Computed values

With LAK on r²SCAN geometries, we obtain for an O atom (bonded to 1 In, 1 Ga and 1 Zn; 3.65 Å from the defect) at interstitial H (charge -1; as a hydroxyl; nearest metals Zn at 2.3 Å, Ga at 2.4 Å, Zn at 2.7 Å, In at 2.8 Å and Ga at 2.8 Å) in amorphous phase of In-Ga-Zn-O with 3:1:2 cation stoichiometry (remark: such values missed their lab check; a learned potential made the glass; it may ionize in a larger cell; metals trap two of the electrons, and in HSE06 such forms are almost never as stable as charge +1; includes a lasting rearrangement of the glass; the sign means little, as η is near 1) a quadrupole coupling C_Q of ¹⁷O of -3.29 MHz.

With transition-state theory on rev-vdW-DF2 with r²SCAN+rVV10's prefactor, we obtain for an Ir adatom on bare MgO(100) (remark: the same calculation in r2SCAN+rVV10 missed its lab check on barriers; assumes that the spin changes freely along the path) a rate per path of hopping in the easiest direction (25 °C) of 0.026 s⁻¹, a rate per path of hopping in the easiest direction (100 °C) of 15 s⁻¹, a rate per path of hopping in the easiest direction (250 °C) of 20000 s⁻¹ and a rate per path of hopping in the easiest direction (400 °C) of 1.1e+06 s⁻¹.

With r²SCAN ΔSCF on r²SCAN+rVV10 geometries, we obtain for a V atom (in C6H14O3V; bonded to 3 O, and to O of the surface) of the adsorbed product of the step O-H* + VO(OiPr)3 → O-VO(OiPr)2* + iPrOH on silanol-terminated SiO2 (α-cristobalite, (101) face) with 4.9 single ≡Si–OH sites per nm² (coverage 0.61 per nm²) (remark: its lab check passed, but had no case like this; its calibration, in a metal, may not carry over; the product may have lower forms; less sure for a transition metal in a compound) a core-level V 2p3/2 binding energy (from the vacuum level of the adsorbate-free surface, calibrated to one measured line) of 523.01 eV.

Calculations on a Ta interstitial in β-Si3N4 in P63/m, hexagonal (charge +2, spin 3/2, about S6 symmetry, nucleus: N with 3 Si at 1.70 to 1.74 Å, 4.47 Å from the atom with the most spin, mean of 6 alike) with r²SCAN on HSE06 geometries yield a quadrupole coupling eQVzz/h of ¹⁴N of -2.37 MHz and a net spin on the atom (in its Voronoi cell) of 0.004 electrons.